According to PBEsol, tetragonal Gd2SbO2 (I4/mmm, #139) has a mean density of states in a window of roughly ±0.4 eV centred on E_F of 0.152 states/eV per atom, a near-E_F spin polarization of -7.53 % and a largest local spin magnetic moment μ_spin of 6.830 Bohr magnetons.

According to PBEsol, tetragonal Ti2W4MnCo (P-4m2, #115) (1/1 SL) has a mean density of states in a window of roughly ±0.4 eV centred on E_F of 0.805 states/eV per atom, a near-E_F spin polarization of 6.53 % and a largest local spin magnetic moment μ_spin of 0.587 Bohr magnetons.

According to HSE03, tetragonal Au2NiGa (I4/mmm, #139) has a mean density of states in a window of roughly ±0.4 eV centred on E_F of 0.358 states/eV per atom.

According to WC, tetragonal TaNbAl6 (P4/mmm, #123) (1/1 SL) has a mean density of states in a window of roughly ±0.4 eV centred on E_F of 0.178 states/eV per atom.

According to PBEsol, tetragonal BaPtGaGe2 (I4mm, #107) has a mean density of states in a window of roughly ±0.4 eV centred on E_F of 0.336 states/eV per atom.

At the WC level, orthorhombic TaTeSe3 (Ama2, #40) shows a mean density of states in a window of roughly ±0.4 eV centred on E_F of 0.320 states/eV per atom.

At the r2SCAN-L level, tetragonal WIr2Pt2 (P4/m, #83) (1/1 SL) shows a mean density of states in a window of roughly ±0.4 eV centred on E_F of 0.995 states/eV per atom.

At the vdW-DF level, Ba4Cu3Ag3 (P21/m) (2 + 2 superlattice) shows a mean density of states in a window of roughly ±0.4 eV centred on E_F of 0.527 states/eV per atom.